| crystal | symmetry | case | functional | result |
|---|---|---|---|---|
| PtPdS4 (platinum palladium sulfide) | P2/m, No. 10 | free-standing 2D crystal, number of layers: 1 | rev-vdW-DF2 | mean distance to the nearest neighbour 2.394 Å; height between the outermost atoms 2.514 Å; lattice constant a 3.535 Å; lattice constant b 6.122 Å |
| Ga3P2As | Imm2, No. 44 | (100) surface, 3.9-Å-thick slab | DFT-PBEsol | mean distance to the nearest neighbour 2.310 Å; distance between the film's outermost nuclei 2.632 Å; shortest distance between two atoms 2.286 Å |
| Sn | Fm-3m, No. 225 | (110) surface, 6.8-Å-thick slab | DFT-PBE | mean distance to the nearest neighbour 3.072 Å; distance between the film's outermost nuclei 4.352 Å; shortest distance between two atoms 3.072 Å |
| Ag2F (silver fluoride) | P-3m1, No. 164 | (10-10) surface, 7.5-Å-thick slab | DFT (LDA) | mean distance to the nearest neighbour 2.311 Å; distance between the film's outermost nuclei 6.148 Å; shortest distance between two atoms 2.300 Å |
| IrCoSi4 (iridium cobalt silicide) | R-3m, No. 166 | (11-20) surface, 3.9-Å-thick slab | DFT-PBE | mean distance to the nearest neighbour 2.293 Å; distance between the film's outermost nuclei 2.064 Å; shortest distance between two atoms 2.239 Å |
| CdI2-type MgBr2 | P-3m1, No. 164 | free-standing 2D crystal, layer count 2 | PBE+D3(BJ) | mean distance to the nearest neighbour 2.672 Å; height between the outermost atoms 9.325 Å; mean spacing of the layers 6.296 Å |
| In2GaAs3 (indium gallium arsenide) | P3m1, No. 156 | (11-20) surface, 6.3-Å-thick slab | DFT-PBEsol | mean distance to the nearest neighbour 2.541 Å; distance between the film's outermost nuclei 4.847 Å; shortest distance between two atoms 2.437 Å |
| MnP-type NiGe | - | (010) surface, 3.5-Å-thick slab | DFT-PBE | mean distance to the nearest neighbour 2.390 Å; distance between the film's outermost nuclei 2.659 Å; shortest distance between two atoms 2.390 Å |